Calculated properties

Crystal  Symmetry  Case  Functional  Remark  Result
Ti3Rh2NiGa2Al  Amm2, no. 38  -  DFT (PBEsol)  -  D(E) averaged from about 0.2 eV below to about 0.2 eV above EF 0.456 states/eV per atom
ZnLa2C2  I4/mmm, no. 139  same cell size and shape as MgLa2C2  AM05  -  D(E) averaged from about 0.2 eV below to about 0.2 eV above EF 0.646 states/eV per atom
V5RuGe2  P-4m2, no. 115  -2.4% strain along [100], no Poisson relaxation  DFT (r2SCAN)  -  D(E) averaged from about 0.2 eV below to about 0.2 eV above EF 0.508 states/eV per atom; strain energy Es 9.861 meV per atom; axial stress under uniaxial loading (tensile positive) -10.34 GPa
Ti2AlC MAX phase  P63/mmc  +1% uniaxial strain along [0001]  MS-PBEl  -  D(E) averaged from about 0.2 eV below to about 0.2 eV above EF 0.337 states/eV per atom
NbMoWSSe5  Cm  +3.6% biaxial strain in the (001) plane  TM  -  D(E) averaged from about 0.2 eV below to about 0.2 eV above EF 0.325 states/eV per atom
Hf2Zr3N4  P-3m1  +1.5% biaxial strain in the (0001) plane  DFT (r2SCAN)  doubtful: the average over energy may be far from the value at the Fermi level itself, and can even change the other way  D(E) averaged from about 0.2 eV below to about 0.2 eV above EF 0.415 states/eV per atom
A7 P  -  uniaxially strained by -1% along [1-100]  HSE06+D3(BJ)  -  D(E) averaged from about 0.2 eV below to about 0.2 eV above EF 0.118 states/eV per atom
SrGe2P2  R-3m  -  r2SCAN+rVV10  -  D(E) averaged from about 0.2 eV below to about 0.2 eV above EF 0.038 states/eV per atom
LiNa2F6  P321  -  DFT (PBEsol)  doubtful: a missing or small moment may come from starting with too little spin, or none  D(E) averaged from about 0.2 eV below to about 0.2 eV above EF 1.810 states/eV per atom
NbPd2Al  P4/mmm, no. 123  -  OFR2  -  D(E) averaged from about 0.2 eV below to about 0.2 eV above EF 0.601 states/eV per atom; avg. Fermi velocity vF 4.778 10⁵ m/s
Co4Cu3  I4/mmm, no. 139  uniaxially strained by -2% along [100]  DFT (r2SCAN)  -  D(E) averaged from about 0.2 eV below to about 0.2 eV above EF 0.629 states/eV per atom; spin polarisation near the Fermi level -59.32 %; max. atomic spin moment ms 1.791 μ_B
HfCoNiSi3  R3m  +1.5% biaxial strain in the (0001) plane  DFT (r2SCAN)  -  D(E) averaged from about 0.2 eV below to about 0.2 eV above EF 0.331 states/eV per atom; strain energy Es 5.499 meV per atom; average in-plane normal stress (+ tensile, − compressive) 4.035 GPa